{"formula": "zircon-type HfSiO4", "case": "Ti_Hf–Al_Si, most stable geometry for each charge state", "xc": "HSE06", "remark": "not checked against measurements", "(-/0) CTL above the VBM [eV]": 0.71, "pressure coefficient of ε(0/-1) − EV [meV/GPa]": -1, "pressure coefficient of the (0/-1) transition level relative to the conduction band, as depth below the CBM [meV/GPa]": 26}
{"formula": "the gas-phase dissociative electron attachment e⁻ + SbMe2(OSiMe3) → SbMe(OSiMe3) + CH3⁻", "xc": "ωB97M-V//ωB97X-D3(BJ)", "remark": "not checked against measurements", "0 K thermochemical threshold energy [eV]": 2.48}
{"formula": "surface reaction Ta(CH3)3Cl2(a) → Ta(CH3)3Cl(a) + Cl(a) on the Al termination of Al3Ta(110) in the presence of 17.2 preadsorbed Al atoms per nm²", "case": "1.4 nm² surface supercell", "xc": "rev-vdW-DF2", "Ta-Cl bond length in the transition state (breaking bond) [angstrom]": 3.28, "ν‡ (magnitude of the imaginary frequency, fixed slab) [cm⁻¹]": 46, "Bader charge on the adsorbate in the transition state (net) [e]": -0.74, "ZPE difference between transition state and initial state [eV]": -0.05}
{"formula": "aqueous cleavage of the Si-O bond of Si(OH)2-O in the ring Si(OH)2O(SiH2O)3 (a cluster model of SiO2) by HF with HCl", "case": "reactants plus 3 explicit H2O, preformed etchant complex conc. 1 M, associative mechanism, alt. to lowest path found", "xc": "ωB97M-V/C-PCM//B3LYP-D4", "remark": "this method missed its lab check", "Δ‡G at 25 °C (greatest increase from the reactants or any preceding local minimum) [kJ mol⁻¹]": 65.1}
{"formula": "clean Si(100) with a buckled-dimer p(2×2) reconstruction", "case": "reaction AlCl3 → AlCl2* + Cl* (dissociative adsorption), 1.18 nm² surface cell", "xc": "transition-state theory on rev-vdW-DF2//r²SCAN+rVV10", "remark": "r2SCAN+rVV10 missed its lab check on barriers; a lower path may exist; the saddle may be that of another motion", "log10 of the first-order rate constant in s⁻¹ for barrier crossing from the adsorbed state at 100 °C": 7.1, "log10 of the first-order rate constant in s⁻¹ for barrier crossing from the adsorbed state at 200 °C": 8.3, "log10 of the first-order rate constant in s⁻¹ for barrier crossing from the adsorbed state at 300 °C": 9.1, "log10 of the first-order rate constant in s⁻¹ for barrier crossing from the adsorbed state at 400 °C": 9.6}
{"formula": "wet-etch step in which aqueous OH⁻ breaks the Si-H bond of the silicon model cluster SiH(SiH3)F-H", "case": "associative pathway, 3 additional explicit waters, etchant concentration 1 mol/L", "xc": "LC-ωPBE-D3(BJ)/SMD//B3LYP-D4", "remark": "this method missed its lab check", "ΔG of the first intermediate (adduct) vs. separated reactants at 25 °C [kJ mol⁻¹]": -17.6, "ΔG(separated reactants → Int2) at 25 °C, with the bond cleaved and a new substituent on the central atom [kJ mol⁻¹]": 24.8, "free energy of the product complex with respect to the isolated reactants at 25 °C [kJ mol⁻¹]": -87.3}
{"formula": "CoSi2(111) with Si–Co–Si trilayer termination and 8.2 I atoms nm⁻² adsorbed on the initially clean surface", "case": "surface unit cell of 1.10 nm²", "xc": "rev-vdW-DF2//r²SCAN+rVV10", "φ [eV]": 4.18, "change in work function from the unmodified surface [eV]": -1.12}
{"formula": "Ge on Ti's site in amorphous Ti35Al15N50", "case": "mean over sites", "xc": "PBEsol on r²SCAN geometries", "remark": "not checked against measurements; a learned potential made the glass", "substitutional energy with respect to bulk germanium and bulk titanium [eV]": 3.65}
{"formula": "single silver adatom at a close-packed step of Rh(100)", "xc": "r²SCAN+rVV10", "remark": "this method missed its lab check on barriers; the program warned about an electronic state; the slab's magnetism may be an artefact", "terrace migration energy for hopping, upper terrace [eV]": 0.483, "migration barrier along the step bottom, by hopping [eV]": 0.313, "E_hop for descent over the step (from the upper edge) [eV]": 0.776, "ES barrier for descent by hopping, E_saddle(step) − E_saddle(terrace) [eV]": 0.346}
{"formula": "WSi2", "sg": "#139", "case": "Re diffusion by exchange with a vacancy, W-site substitutional–vacancy pair, vacancy also on the W site", "xc": "r²SCAN", "remark": "a structure wasn't relaxed in its final electronic state", "net atomic charge of Re from Bader analysis, lowest-energy state [e]": -0.68, "m_Re, lowest-energy state [μ_B]": 0, "relaxation volume Ω_rel of the lowest-energy state [Å³]": -4.4, "d_min(Re-Si) in the lowest-energy configuration [angstrom]": 2.59, "d_min(Re-W) in the lowest-energy configuration [angstrom]": 3.19}
{"formula": "a-HfO2 with F coverage of 6.7 nm⁻²", "case": "Cl atom (bonded to Cl) of intact adsorbed Cl2, coverage = 0.84/nm2", "xc": "r²SCAN ΔSCF on r²SCAN+rVV10 geometries", "remark": "not checked against measurements; one small patch, and a learned potential made the glass; the surface is metastable, as it has a lower form", "Cl 2p3/2 BE shift due to initial-state effects (reference: Cl attached to one Cl in an isolated Cl2 molecule) [eV]": 1.07}
{"formula": "a-InZnO (In:Zn = 1:2)", "case": "H atom (neighbours Zn at 1.60 Å (which has 3 O), Zn at 1.69 Å (4 O); nearest O at 2.73 and 2.84 Å) at interstitial H (charge -1; as H on metal; nearest metals Zn at 1.6 Å, Zn at 1.7 Å, Zn at 3.2 Å, Zn at 3.2 Å and Zn at 3.2 Å)", "xc": "r²SCAN", "remark": "such values missed their lab check, which had only other elements; a learned potential made the glass; usually not the lowest form at this charge; the sign means little, as η is near 1", "²H quadrupole coupling constant C_Q [MHz]": 0.051, "quadrupolar asymmetry": 0.92}
{"formula": "1T-HfS2", "case": "Co_i center", "xc": "r²SCAN+rVV10 with HSE06 band edges", "remark": "a lower state may be missing; less sure for a partly filled d or f shell", "(+/2+) CTL above the VBM [eV]": 0.58, "(+/2+) CTL below the CBM [eV]": 1.28, "(-/+) CTL above the VBM [eV]": 1.66, "(-/+) CTL below the CBM [eV]": 0.20}
{"formula": "the gas-phase addition MoO2(acac)2 + NH3 → Mo(NH2O)(acac)2(OH)", "case": "acac: acetylacetonate", "xc": "transition-state theory with Eckart tunneling on ωB97M-V//ωB97X-D3(BJ)", "remark": "not checked against measurements; needs a change of spin, so may be far slower; may be far slower at low pressure; a path in another spin may be far faster", "log10 of the per-collision reaction probability at 100 °C for the triplet pathway in the high-pressure limit": -43.2, "log10 of the per-collision reaction probability at 200 °C for the triplet pathway in the high-pressure limit": -35.0, "log10 of the per-collision reaction probability at 300 °C for the triplet pathway in the high-pressure limit": -29.6, "log10 of the per-collision reaction probability at 400 °C for the triplet pathway in the high-pressure limit": -25.8}
{"formula": "alpha-quartz SiO2", "case": "F_i–Al_Si, charge -1, C1 symmetry, atom: the defect's F, with 1 Si and 1 O as neighbours", "xc": "r²SCAN", "on-site IFC along the stiffest principal axis (rest of the lattice fixed) [eV/Å²]": 17.3, "second-largest eigenvalue of the single-atom Hessian (all other atoms frozen) [eV/Å²]": 7.74, "minimum principal value of the onsite force-constant tensor Φii (all other atoms clamped) [eV/Å²]": 3.57}
{"formula": "MFM capacitor at V = 0 (film: Pca21 Hf0.5Zr0.5O2 (001), both electrodes: TiN (111) with Ti termination)", "case": "8 cation planes thick, ordered alloy, rock-salt TiN strained to fit the film, abrupt single-domain model, polarization counted from cubic fluorite, polarized from bottom to top, with one added H atom between cation planes 3 and 4 from the bottom, one per 79 Å², neutral cell", "xc": "LDA on r²SCAN+rVV10 geometries", "remark": "not checked against measurements; the film became distorted at an interface", "added-H formation energy with H2 at 0 K as reference, no corrections [eV]": 1.57}